Calculations on an adlayer of Cp on Si-terminated C49-TiSi2(021) (axes a < c < b) (1.9 nm² cell) with rev-vdW-DF2 yield a work function (2.1 per nm²) of 4.08 eV, a mean Bader charge per adsorbate (2.1 per nm²) of -0.63 e, a work function (2.6 per nm²) of 4.01 eV, a mean Bader charge per adsorbate (2.6 per nm²) of -1.13 e, a work function (3.2 per nm²) of 4.22 eV and a mean Bader charge per adsorbate (3.2 per nm²) of -0.75 e. Calculations on the reaction O-TiCl3* + H2O → O-TiCl2(OH)* + HCl (co-reactant's ligand exchange; following O-H* + TiCl4 → O-TiCl3* + HCl; the grafted Ti is bonded to one O and one OH of the surface) on amorphous InGaZnO4 with 6.9 OH per nm² (1.16 nm² cell) with ωB97M-V//r2SCAN+rVV10 (remark: r2SCAN+rVV10 missed its lab check on barriers; one patch of a glass that a learned potential made) yield an activation barrier (from the adsorbed state) of 0.63 eV, a transition-state energy (relative to the separated reactants) of -0.19 eV, a reverse barrier (from the adsorbed products) of 0.19 eV and an overall barrier (largest rise from any state to a later one, desorption included) of 0.79 eV. Calculations on an F atom (bonded to C; one of 3 alike) of intact adsorbed CF3COOH on clean Mo(110) (coverage 0.89 per nm²) with r2SCAN ΔSCF on r2SCAN+rVV10 geometries (remark: not checked against measurements) yield a core-level F 1s binding-energy shift (relative to F bonded to C in gaseous CF3COOH, after adding the adsorbate-free surface's work function) of -2.24 eV, an initial-state part of the F 1s shift (relative to F bonded to C in gaseous CF3COOH, after adding the adsorbate-free surface's work function) of -0.27 eV and a final-state (screening) part of the F 1s shift (relative to F bonded to C in gaseous CF3COOH, after adding the adsorbate-free surface's work function) of -1.97 eV. With HSE06 on r2SCAN+rVV10 geometries, we obtain for Ca-for-Al substitution at the (11-20) 180° domain wall of wurtzite-structure AlN (the armchair inversion boundary, charge -1, one defect per 107 Å² of wall, wall moving held flat) (remark: not checked against measurements; uncorrected for its images' field, which can attract the wall) a barrier for the wall to step through the defect (easier direction) of 1.842 eV, a barrier for the wall to step through the defect (harder direction) of 1.842 eV, a highest overall climb for the wall to pass the defect (easier direction) of 2.178 eV and a highest overall climb for the wall to pass the defect (harder direction) of 2.178 eV. With PBE0-D3(BJ)//ωB97X-D3(BJ), we obtain for the gas-phase dissociation SnF4(OMe2) → SnF3(OMe2) + F (remark: not checked against measurements) a bond dissociation energy at 0 K of 4.58 eV. Calculations on a C atom (in CO2; bonded to 2 O, and to C of the surface) of reacted CO2 (turned into C2H3O2 (with CH3 from the slab, on Si)) on fully CH3-functionalized Si(111), one CH3 per top-layer atom (coverage 0.87 per nm²) with HSE06 ΔSCF on r2SCAN+rVV10 geometries (remark: other products may be lower; less sure, as electrons probably drifted into a level that the hole pulls down) yield a core-level C 1s binding energy (from the vacuum level of the adsorbate-free surface, calibrated to one measured line) of 292.44 eV. With r2SCAN-D4//ωB97X-D3(BJ), we obtain for the SnHBr + Br⁺ + 2e⁻ channel in the electron ionization of gas-phase SnHBr2 (remark: not checked against measurements) a thermochemical threshold energy at 0 K of 13.97 eV. With PBEsol ΔSCF on r2SCAN+rVV10 geometries, we obtain for an In atom (in C2H6In; bonded to 2 C, and to As of the surface) of reacted InMe3 (split into C2H6In (on As) and CH3 (on Ga)) on bare GaAs(110) (coverage 0.74 per nm²) (remark: not checked against measurements; other products may be lower) a core-level In 3d5/2 binding-energy shift (relative to In bonded to 3 C in gaseous InMe3) of -0.91 eV. With ωB97M-V//ωB97X-D3(BJ), we obtain for the gas-phase dissociation Hf(vinyl)(OMe)3⁺ → Hf(vinyl)(OMe)2⁺ + OCH3 (remark: not checked against measurements) a dissociation energy at 0 K of 2.76 eV. With CCSD(T)//ωB97X-D3(BJ), we obtain for the gas-phase dissociative electron attachment e⁻ + Ru(OMe)2 → Ru(OMe)⁻ + OCH3 (remark: not checked against measurements; a ground state's spin is unsure) a thermochemical threshold energy at 0 K of 2.44 eV. Calculations on H_i in a-In-Ga-Zn-O (In:Ga:Zn = 1:4:1) (mean over O sites bonded to 1 In + 2 Ga) with r2SCAN (remark: a learned potential made the glass; not checked against measurements) yield an energy relative to the average O site (charge +1) of -0.04 eV. Calculations on the fcc Rh(111) / Ir2Si-terminated MnP-type IrSi(101) junction (listed from the bottom up, matched at 12:3 surface cells, strained by up to 2.4%, close-packed rows parallel) with PBEsol + Landauer transport (remark: the same calculation in r2SCAN missed its lab check on sharp joins of pure metals; an idealized interface; may not be converged; a lower structure may exist) yield a specific resistance of 5.31 fΩ m², a mean electron reflection probability (incident from the lower Rh) of 94.0 %, a mean electron reflection probability (incident from the upper IrSi) of 41.8 % and a Landauer conductance per area of 0.1280 ×10¹⁵ S/m². With PBEsol, we obtain for perovskite SrTiO3 ((111) film at +0.5% biaxial strain, space group Cc, pseudocubic axes a ≤ b ≤ c) (remark: not checked against measurements; functionals disagree on how polar it is; the cell is polar, so this may be a frozen ferroelectric's response; its symmetry isn't settled; omits the quantum motion that keeps real SrTiO3 non-polar) an ionic polarization from formal charges of 15.7 μC/cm². With optB88-vdW//rev-vdW-DF2, we obtain for the reaction 6 Al(N(CH3)2)3(g) + 1/2 [ScBr3]2(g) → Al3Sc(s) + 3 AlBr(g) + 18 CH3NCH2(g) + 9 H2(g) (remark: this method missed its lab check, putting depositions too far uphill) an electronic reaction energy of 31.31 eV, a reaction free energy with each gas at 1 bar (200 °C) of 11.12 eV, a reaction free energy with each gas at 1 bar (300 °C) of 7.60 eV and a reaction free energy with each gas at 1 bar (400 °C) of 4.06 eV. Calculations on bond scission in adsorbed C2H4 to give 2 CH2* on Ni(111) with harmonic transition-state theory on RPBE//rev-vdW-DF2 yield a log10 of the forward rate constant in s⁻¹ (200 °C) of 2.1, a log10 of the forward rate constant in s⁻¹ (300 °C) of 4.0, a log10 of the forward rate constant in s⁻¹ (400 °C) of 5.3, a log10 of the backward rate constant in s⁻¹ (300 °C, per site at unit coverages) of 7.7 and a log10 of the reaction probability per collision from the gas (300 °C) of -10.5. Calculations on the removal of one surface atom as AlCl(g) on clean Al(110) surface after uptake of 2.2 Cl atoms/nm² (0.90 nm² cell) with r2SCAN+rVV10 (remark: not checked against measurements; an upper bound) yield a removal energy (at the easiest site found, with any ligands taken from the surface) of 2.59 eV. Calculations on a Ga–H defect pair (Ga_Si–H_i) in low quartz (silicon(IV) oxide) (net spin 1 μB at charge -1 and 0 μB at charge -2, in a metastable form at charge -2) with DD-r2SCAN + one-dimensional multiphonon theory with HSE06 coupling (remark: it has rearranged away from the named sites; one charge is never the lowest (negative U); the pair isn't bound at some charges; the repulsion is overstated; such values missed their lab check badly, and real capture can be far faster) yield a direct multiphonon capture cross-section at 300 K (electron capture at charge -1) of 2.1e-17 cm². Calculations on the etch step *PtCl2 + *Cl → PtCl3(g) (the Pt is an adatom, and takes Cl from the terrace) on Pt(111) whose terrace holds 3.7 Cl atoms per nm² (1.07 nm² cell) with r2SCAN+rVV10 (remark: its electronic state is in doubt; the open-shell product is less sure) yield a zero-point correction to the reaction energy (to the separated products) of -0.03 eV. Calculations on MoSe2 (2H polytype, P63/mmc) containing 5.0×10²⁰ V atoms per cm³ on 3.12% of its Mo lattice sites (bulk layered crystal, periodic array of neutral dopants, at the undoped r2SCAN+rVV10 lattice, no spin-orbit coupling) with TASK on r2SCAN+rVV10 geometries (remark: not checked against measurements) yield a spectral weight kept by the unfolded band (at the Fermi surface) of 69 %, a share of the band on V (at the Fermi surface) of 12 % and a share of the band on the replaced atom before doping (at the Fermi surface) of 2.2 %. Calculations on RuO4 adsorbed on a full inhibitor layer of butylamine (bound by BuNH2 → C4H10N* + ½ H2; 2.5 per nm²) on clean Ru(0001) (1.57 nm² cell, gas at 10 Pa) with transition-state theory on r2SCAN+rVV10 (remark: not checked against measurements; with estimated vibrations) yield a log10 of the equilibrium fractional coverage by the intact molecule, ignoring reactions (250 °C) of 0.0. With r2SCAN-D4//ωB97X-D3(BJ), we obtain for the gas-phase dissociative ionization e⁻ + GeH3(vinyl) → GeH3⁺ + C2H3 + 2 e⁻ (remark: not checked against measurements) a thermochemical threshold energy at 0 K of 11.52 eV. With rev-vdW-DF2, we obtain for CHCC* → CH* + C2* on Ni-terminated δ-Ni2Si(100) (b < a < c) (remark: this method missed its lab check) an activation barrier from the adsorbed reactant of 1.44 eV. With CCSD(T)//ωB97X-D3(BJ), we obtain for the dissociative attachment process e + CrOCl2 → Cl + CrOCl⁻ in the gas phase (remark: not checked against measurements; some of this molecule's thresholds have a large triples correction) a thermochemical threshold energy at 0 K of 1.94 eV. With a collision-limit estimate on ωB97M-V//PBE0-D3(BJ), we obtain for the gas-phase reaction Ru(CO)4(PEt3) → Ru(CO)3(PEt3) + CO (remark: not checked against measurements) a log10 of an upper bound on the high-pressure rate constant in s⁻¹ (200 °C) of 3.0, a log10 of an upper bound on the high-pressure rate constant in s⁻¹ (300 °C) of 5.6 and a log10 of an upper bound on the high-pressure rate constant in s⁻¹ (400 °C) of 7.5. With PBE0-D3(BJ)//ωB97X-D3(BJ), we obtain for ion-pair dissociation of gaseous Mo(OH) into Mo⁺ and OH⁻ by electron impact (remark: not checked against measurements) a thermochemical threshold energy at 0 K of 9.09 eV. Calculations on thermal ALD of Al3Ti on Al-terminated Al3Ti(110) from TiCl4, then AlH(CH3)2 (doses: 10 Pa for 2 s then 100 Pa for 10 s, with 5 s purges) with a mean-field microkinetic model on r2SCAN+rVV10//rev-vdW-DF2 (worse than guessing on published processes) (remark: this model missed its lab check; saturation is unsure, as dense layers rebuild the surface; the cycles deposit an excess of the co-reactant's metal, with solid C favoured; the amount may depend on the film's assumed reach; the co-reactant alone keeps depositing its own metal) yield a net Al growth per cycle (400 °C) of 440000 atoms/nm² and a net Ti growth per cycle (400 °C) of 0.00 atoms/nm². Calculations on an adsorbed Ru2 cluster on otherwise adsorbate-free wurtzite ZnO(10-10) (lowest form found, unreacted with the surface) with HSE06+D3(BJ)//r2SCAN+rVV10 (remark: the same calculation in r2SCAN+rVV10 missed its lab check; rests on an intact structure that is metastable against reacting with the surface) yield a binding energy per atom against isolated adatoms (positive if bound) of 0.92 eV, an energy to detach one atom as an isolated adatom of 1.84 eV and a binding energy per atom against free atoms (positive if bound) of 2.89 eV. With r2SCAN ΔSCF on r2SCAN+rVV10 geometries, we obtain for an F atom (bonded to Hf; one of 2 alike) of intact adsorbed HfF4 on bare Cu(111) (coverage 1.14 per nm²) (remark: not checked against measurements) a core-level F 1s binding-energy shift (relative to F bonded to Hf in gaseous HfF4, after adding the adsorbate-free surface's work function) of -3.03 eV, an initial-state part of the F 1s shift (relative to F bonded to Hf in gaseous HfF4, after adding the adsorbate-free surface's work function) of -0.79 eV and a final-state (screening) part of the F 1s shift (relative to F bonded to Hf in gaseous HfF4, after adding the adsorbate-free surface's work function) of -2.24 eV. Calculations on CO2 on a Si0.5Ge0.5(100) slab with Si-bound OH and Ge-bound H on each dimer, on alternating sides of the row (coverage 0.82 per nm², reacted: 1 of its O on 1 Si, its C on 1 Ge, inserted into a surface bond, and in the surface 1 Ge-Si bond opened) with r2SCAN+rVV10 (remark: not checked against measurements; one random arrangement of the alloy; other products may be lower) yield a reactive adsorption energy from the gas (negative if exothermic) of -0.70 eV. Calculations on an In atom (neighbours O at 2.09, 2.12, 2.13, 2.15, 2.24 and 2.32 Å; nearest metal Ga at 2.96 Å) in amorphous In-Ga-Zn oxide (In:Ga:Zn = 2:2:1) (defect-free, quenched sample 5) with LAK ΔSCF on r2SCAN geometries (remark: not checked against measurements; a learned potential made the glass) yield a core-level In 3d binding-energy shift (relative to its element's mean in the defect-free film) of -0.46 eV. With r2SCAN on HSE06 geometries, we obtain for a Cr substitutional on Ga (CrGa) in alpha-gallium mononitride (charge 0, spin 3/2, about C1 symmetry, nucleus: Ga with 4 N at 1.94 to 1.95 Å, 3.21 Å from the atom with the most spin) (remark: the isotropic part lacks core polarization; in a test radical the isotropic part was over 25% off the all-electron value) an isotropic ⁶⁹Ga hyperfine coupling a of 38.1 MHz and an axial ⁶⁹Ga hyperfine coupling b (A∥ = a + 2b) of 1.55 MHz. Calculations on CH3C(CH3)N(ads) → CH3C(CH2)N(ads) + H(ads) on NiAl(110) with mixed Al/Ni termination with harmonic transition-state theory on optB88-vdW//rev-vdW-DF2 (remark: the same calculation in rev-vdW-DF2 missed its lab check on barriers) yield a log10 of the forward rate constant in s⁻¹ (200 °C) of 4.0, a log10 of the forward rate constant in s⁻¹ (300 °C) of 5.6, a log10 of the forward rate constant in s⁻¹ (400 °C) of 6.8 and a log10 of the backward rate constant in s⁻¹ (300 °C, per site at unit coverages) of 8.5.